When Pt5GeP (space group No. 123) is calculated with DFT (r2SCAN), the average DOS within approximately ±0.4 eV of the Fermi level is 0.422 states/eV per atom. We ran hybrid DFT (HSE06) on the W_V defect in L12 VRh3 (sublattice concentration 1/8) and found that its average DOS within approximately ±0.4 eV of the Fermi level is 0.417 states/eV per atom. When Nb2RhCo2 (space group P4/mbm) is calculated with DFT (PBEsol), the average DOS within approximately ±0.4 eV of the Fermi level is 0.888 states/eV per atom. When Pt5Cu3 (space group No. 166) is calculated with AM05, the average DOS within approximately ±0.4 eV of the Fermi level is 0.787 states/eV per atom. We ran DFT (LDA) on the Mg_Sn defect (site 3 of 5) in Si6GeSn5 (space group No. 8) (sublattice concentration 1/15) and found that its average DOS within approximately ±0.4 eV of the Fermi level is 0.151 states/eV per atom. We ran SCAN on Sc4As3Se (space group No. 221) and found that its average DOS within approximately ±0.4 eV of the Fermi level is 0.250 states/eV per atom. We ran hybrid DFT (HSE06) on the neutral V_La defect in LaAuGa2 (space group No. 166) (32-atom simulation cell) and found that its average DOS within approximately ±0.4 eV of the Fermi level is 0.396 states/eV per atom. When TiMo3S7Te (space group No. 156) is calculated with hybrid DFT (HSE06), the average DOS within approximately ±0.4 eV of the Fermi level is 0.128 states/eV per atom, the near-EF spin polarization is 47.28 % and the largest single-site spin moment (m_max) is 0.525 μ_B. When TiZrSeTe3 (space group No. 1) is calculated with rVV10, the average DOS within approximately ±0.4 eV of the Fermi level is 0.434 states/eV per atom. When Ca2Rh2Fe2As3P (space group No. 5) is calculated with DFT (LDA), the average DOS within approximately ±0.4 eV of the Fermi level is 0.671 states/eV per atom. We ran SCAN+rVV10 on the P_N defect (site 2 of 2) in Hf4InN3 (space group No. 194) (sublattice concentration 1/18) and found that its average DOS within approximately ±0.4 eV of the Fermi level is 0.236 states/eV per atom. When the neutral V_Ga defect (site 3 of 3) in Sr2PtZn3Ga4 (space group No. 115) (30-atom simulation cell) is calculated with BEEF-vdW, the average DOS within approximately ±0.4 eV of the Fermi level is 0.440 states/eV per atom.